HSE06 ΔSCF on r2SCAN+rVV10 geometries run on F-terminated α-cristobalite SiO2(101) (4.9 F/nm²), C atom (bonded to 3 H and N; one of 2 alike) of intact adsorbed SiMe3(NMe2), areal coverage of 0.61 per square nanometer (remark: its lab check passed, but had no case like this) finished: core-level C 1s binding energy (from the vacuum level of the adsorbate-free surface, calibrated to one measured line) = 291.99 eV
rev-vdW-DF2//r2SCAN+rVV10 run on bare Ru(0001), reaction RuCpEt(CO)2 → Ru(C5H5)Et(CO)* + CO* (RuCpEt(CO)2 = dicarbonyl(cyclopentadienyl)(ethyl)ruthenium) at a full inhibitor layer of (dimethylamino)trimethylsilane (bound by SiMe3(NMe2) → SiC5H14N* + ½ H2; 1.9 per nm²), 1.57 nm² cell (remark: not checked against measurements; the inhibitors move aside, over an unknown barrier) finished: reaction energy (from the separated reactants to the adsorbed products) = -1.95 eV
HSE06 on r2SCAN geometries run on a-InGaZnO4 at a low density of 5.53 g/cm³, In atom (bonded to 4 O at 2.04 to 2.13 Å), defect-free, melt-quenched sample 3 (remark: such values missed their lab check, which had only other elements; a learned potential made the glass) finished: quadrupole coupling C_Q of ¹¹⁵In = -212 MHz
HISS run on diamond cubic Si, Cd_i center, net spin moment: 1 μB for charge +1, 0 μB for charge 0, metastable defect configuration for charge 0 (remark: one charge is never the lowest (negative U)) finished: mass-weighted displacement ΔQ between the charge states (+1/0) = 0.24 amu^½ Å, largest displacement of an atom between the charge states (+1/0) = 0.01 Å